{"formula": "NaTl2Ba(BO3)3", "sg": "R3, no. 146", "xc": "DFT (r2SCAN)", "volume [Å³ per atom]": 12.4}